{"compound": "tetragonal Cd3Hg2SeTe4(100) surface", "space_group": "I-4m2", "system": "d_slab = 9.3 Å", "method": "DFT-PBE", "E_surf [J m⁻²]": 0.17}
{"compound": "tetragonal Bi2O2S(101) surface", "space_group": "I4/mmm", "system": "d_slab = 3.7 Å", "method": "PET-OMat-S (machine-learned potential)", "E_surf [J m⁻²]": 0.27}
{"compound": "orthorhombic NbPSe(100) surface", "space_group": "Immm", "system": "d_slab = 5.1 Å", "method": "DFT-PBEsol", "E_surf [J m⁻²]": 1.43}
{"compound": "orthorhombic SiTi(010) surface", "space_group": "Cmmm", "system": "d_slab = 10.3 Å", "method": "SevenNet-l3i5 (machine-learned potential)", "E_surf [J m⁻²]": 1.24}
{"compound": "Fe3Co", "space_group": "Pmma", "system": "(100) surface, 7.9 Å film", "method": "DFT (LDA)", "remark": "doubtful: it includes the strain energy of another functional's geometry", "E_surf [J m⁻²]": 3.02}
{"compound": "bcc V(110) surface", "system": "d_slab = 8.4 Å", "lab value": "V (bcc, Im-3m): mean surface energy 2.5 J/m²", "method": "DFT-PBE", "remark": "doubtful: it includes the strain energy of another functional's geometry", "E_surf [J m⁻²]": 2.43}
{"compound": "tetragonal Ge2Nb(001) surface", "space_group": "I4/mmm", "system": "d_slab = 8.5 Å", "method": "DFT-PBE", "remark": "doubtful: it includes the strain energy of another functional's geometry", "E_surf [J m⁻²]": 1.18}
{"compound": "Cu2GeSe3", "space_group": "Cc", "system": "(010) surface, 11.9 Å film", "method": "PBEsol+D3(BJ)", "remark": "doubtful: it includes the strain energy of another functional's geometry", "E_surf [J m⁻²]": 0.75}
{"compound": "Co3Ag", "space_group": "I4/mmm", "system": "(100) surface, 5.5 Å film", "method": "PW91", "remark": "doubtful: it includes the strain energy of another functional's geometry", "E_surf [J m⁻²]": 2.08}
{"compound": "Ga2Al3Sb5", "space_group": "Imm2", "system": "(100) surface, 6.5 Å film", "method": "SCAN", "remark": "doubtful: it includes the strain energy of another functional's geometry", "E_surf [J m⁻²]": 0.68}
{"compound": "monoclinic Ni3Te2(010) surface", "space_group": "P21/m", "system": "d_slab = 7.6 Å", "method": "DFT (LDA)", "remark": "doubtful: it includes the strain energy of another functional's geometry", "E_surf [J m⁻²]": 1.04}
{"compound": "In3Ga2P3As2", "space_group": "Imm2", "system": "(100) surface, 8.3 Å film", "method": "RPBE", "remark": "doubtful: it includes the strain energy of another functional's geometry", "E_surf [J m⁻²]": 0.44}
{"compound": "hexagonal LaRu3SbSi(11-20) surface", "space_group": "P-6m2", "system": "d_slab = 5.7 Å", "method": "DFT-PBE", "remark": "doubtful: it includes the strain energy of another functional's geometry", "E_surf [J m⁻²]": 1.26}
{"compound": "O'3-NaNiO2(100) surface", "space_group": "C2/m", "system": "d_slab = 10.0 Å", "method": "LDA+U", "remark": "doubtful: it includes the strain energy of another functional's geometry", "E_surf [J m⁻²]": 1.38}
{"compound": "trigonal AlB2GaN4(11-20) surface", "space_group": "P3m1", "system": "d_slab = 7.2 Å", "method": "optB88-vdW", "remark": "doubtful: it includes the strain energy of another functional's geometry", "E_surf [J m⁻²]": 1.00}
{"compound": "rhombohedral CoRh(11-20) surface", "space_group": "R-3m", "system": "d_slab = 6.5 Å", "method": "PET-OMat-S (machine-learned potential)", "E_surf [J m⁻²]": 2.25}